Computed values

Ag3SnP7 in P21/m by r²SCAN + SOC => spin-orbit-induced spin splitting in the valence band 0.00 meV, valence-band spin-splitting strength α_v 0.00 eV Å, SOC-induced conduction-band spin splitting 0.00 meV, spin-splitting coefficient α_CB 0.00 eV Å
rhombohedral Cl6CsLaNa2 in R3, no. 146 by r²SCAN + SOC => spin-orbit-induced spin splitting in the valence band 0.00 meV, SOC-induced conduction-band spin splitting 4 meV
orthorhombic In2O5Sn in Pnma, no. 62 by r²SCAN + SOC => spin-orbit-induced spin splitting in the valence band 0.00 meV, valence-band spin-splitting strength α_v 0.00 eV Å, SOC-induced conduction-band spin splitting 0.00 meV, spin-splitting coefficient α_CB 0.00 eV Å
AgPH2Se2 in C2/m by r²SCAN + SOC => spin-orbit-induced spin splitting in the valence band 0.00 meV, valence-band spin-splitting strength α_v 0.00 eV Å, SOC-induced conduction-band spin splitting 0.00 meV, spin-splitting coefficient α_CB 0.00 eV Å
tetragonal BaCu2F8 in I422, no. 97 by r²SCAN + SOC => spin-orbit-induced spin splitting in the valence band 0.00 meV, SOC-induced conduction-band spin splitting 0.00 meV
monoclinic CrO3 in P2_1/c, no. 14 by r²SCAN + SOC => spin-orbit-induced spin splitting in the valence band 0.00 meV, valence-band spin-splitting strength α_v 0.00 eV Å, SOC-induced conduction-band spin splitting 0.00 meV, spin-splitting coefficient α_CB 0.00 eV Å
monoclinic CeNa2S6Sb2 in C2/m, no. 12 by r²SCAN + SOC => spin-orbit-induced spin splitting in the valence band 0.00 meV, valence-band spin-splitting strength α_v 0.00 eV Å, SOC-induced conduction-band spin splitting 0.00 meV, spin-splitting coefficient α_CB 0.00 eV Å
FeAsP in P21/c by r²SCAN + SOC => spin-orbit-induced spin splitting in the valence band 0.00 meV, valence-band spin-splitting strength α_v 0.00 eV Å, SOC-induced conduction-band spin splitting 0.00 meV, spin-splitting coefficient α_CB 0.00 eV Å
La2HfVN5 in Cmc21 by r²SCAN + SOC => spin-orbit-induced spin splitting in the valence band 5 meV, valence-band spin-splitting strength α_v 0.13 eV Å, SOC-induced conduction-band spin splitting 0.00 meV, spin-splitting coefficient α_CB 0.10 eV Å
orthorhombic Ba2KO5Pa in Immm, no. 71 by r²SCAN + SOC => spin-orbit-induced spin splitting in the valence band 0.00 meV, valence-band spin-splitting strength α_v 0.00 eV Å, SOC-induced conduction-band spin splitting 0.00 meV, spin-splitting coefficient α_CB 0.00 eV Å
monoclinic BaCaO3Pd in C2/m, no. 12 by r²SCAN + SOC => spin-orbit-induced spin splitting in the valence band 0.00 meV, valence-band spin-splitting strength α_v 0.00 eV Å, SOC-induced conduction-band spin splitting 0.00 meV, spin-splitting coefficient α_CB 0.00 eV Å
monoclinic K2N6Re2Zr in C2/m, no. 12 by r²SCAN + SOC => spin-orbit-induced spin splitting in the valence band 0.00 meV, valence-band spin-splitting strength α_v 0.00 eV Å, SOC-induced conduction-band spin splitting 0.00 meV, spin-splitting coefficient α_CB 0.00 eV Å
orthorhombic Al2S4Yb in Cccm, no. 66 by r²SCAN + SOC => spin-orbit-induced spin splitting in the valence band 0.00 meV, valence-band spin-splitting strength α_v 0.00 eV Å, SOC-induced conduction-band spin splitting 0.00 meV, spin-splitting coefficient α_CB 0.00 eV Å
monoclinic Cl6In3RbTl2 in C2/m, no. 12 by r²SCAN + SOC => spin-orbit-induced spin splitting in the valence band 0.00 meV, valence-band spin-splitting strength α_v 0.00 eV Å, SOC-induced conduction-band spin splitting 0.00 meV, spin-splitting coefficient α_CB 0.00 eV Å
PdSnS3 in C2/m by r²SCAN + SOC => spin-orbit-induced spin splitting in the valence band 0.00 meV, valence-band spin-splitting strength α_v 0.00 eV Å, SOC-induced conduction-band spin splitting 0.00 meV, spin-splitting coefficient α_CB 0.00 eV Å
C13H14ClN3O3 in P-1 by r²SCAN + SOC => spin-orbit-induced spin splitting in the valence band 0.00 meV, valence-band spin-splitting strength α_v 0.00 eV Å, SOC-induced conduction-band spin splitting 0.00 meV, spin-splitting coefficient α_CB 0.00 eV Å
monoclinic Cl4LiRbSn in P2_1/m, no. 11 by r²SCAN + SOC => spin-orbit-induced spin splitting in the valence band 0.00 meV, valence-band spin-splitting strength α_v 0.00 eV Å, SOC-induced conduction-band spin splitting 0.00 meV, spin-splitting coefficient α_CB 0.00 eV Å
triclinic C13H11ClN2OPt in P-1, no. 2 by r²SCAN + SOC => spin-orbit-induced spin splitting in the valence band 0.00 meV, valence-band spin-splitting strength α_v 0.00 eV Å, SOC-induced conduction-band spin splitting 0.00 meV, spin-splitting coefficient α_CB 0.00 eV Å
hexagonal Br3MgRb in P6_3/mmc, no. 194 by r²SCAN + SOC => spin-orbit-induced spin splitting in the valence band 0.00 meV, valence-band spin-splitting strength α_v 0.00 eV Å, SOC-induced conduction-band spin splitting 0.00 meV, spin-splitting coefficient α_CB 0.00 eV Å
monoclinic C7H12O4 in C2, no. 5 by r²SCAN + SOC => spin-orbit-induced spin splitting in the valence band 0.00 meV, SOC-induced conduction-band spin splitting 0.00 meV
rhombohedral Br8K3Li3Mg in R-3m, no. 166 by r²SCAN + SOC => spin-orbit-induced spin splitting in the valence band 0.00 meV, valence-band spin-splitting strength α_v 0.00 eV Å, SOC-induced conduction-band spin splitting 0.00 meV, spin-splitting coefficient α_CB 0.00 eV Å
monoclinic KRbS3Si in C2/m, no. 12 by r²SCAN + SOC => spin-orbit-induced spin splitting in the valence band 0.00 meV, valence-band spin-splitting strength α_v 0.00 eV Å, SOC-induced conduction-band spin splitting 0.00 meV, spin-splitting coefficient α_CB 0.00 eV Å
Rb4TlLa3O8 in R-3m by r²SCAN + SOC => spin-orbit-induced spin splitting in the valence band 0.00 meV, valence-band spin-splitting strength α_v 0.00 eV Å, SOC-induced conduction-band spin splitting 0.00 meV, spin-splitting coefficient α_CB 0.00 eV Å
monoclinic C7H15NO3 in P2_1, no. 4 by r²SCAN + SOC => spin-orbit-induced spin splitting in the valence band 0.00 meV, SOC-induced conduction-band spin splitting 0.00 meV